Simulation summary

Formula	Case	Method	Remark	Result
N vacancy close to the GaN(0001)/Al2SiO5 interface	Ga-face GaN(0001)/Al2SiO5, interface no. 1, 1.5 Å on the GaN side	HISS	one site in one model; the defect moves or rebonds away from this site; the same calculation in HSE06 missed its lab check	Et − Ev (+1/-1), GaN 3.61 eV
Si on the Mo site at the tetragonal MoSi2(110)/Ru(0001) coincidence interface	substituting on the most compressed Mo site, one antisite atom per 1.24 nm², matched at 7:19 surface cells, rotated by 4.2°, Ru strained by 1.6% and 1.3%	r²SCAN	not checked against measurements; an idealized interface, with no sites tried inside the Ru; a lower structure may exist; a lower, rearranged form isn't counted	solute segregation energy, referenced to a substitutional site in bulk MoSi2 (negative values favour segregation) -2.99 eV